Simulation summary

formula  space group  case  functional  result
AlSn  No. 187  in the InSn lattice  GGA-PBEsol  N(E) within ~0.2 eV of E$_F$ 0.574 states/eV per atom
Sn$_3$Se$_2$Te  No. 10  -  r²SCAN  mean Sn-site bond distance (CN = 6) 3.072 angstrom
Nb$_4$Mo$_2$Si$_3$Ge  No. 74  -  r²SCAN  calculated band gap E$_g$ 0.00 eV
Ni$_5$Ag$_3$In$_4$  No. 156  +3% uniaxial deformation along [11$\bar{2}$0]  r²SCAN  N(E) within ~0.4 eV of E$_F$ 0.583 states/eV per atom; uniaxial stress σ (positive in tension) 1.148 GPa